{"formula": "rock-salt ScC", "xc": "r2SCAN", "average volume per atom [Å³ per atom]": 12.8}
{"formula": "K2GeH6", "sg": "Fm-3m", "xc": "r2SCAN+rVV10", "average volume per atom [Å³ per atom]": 13.1}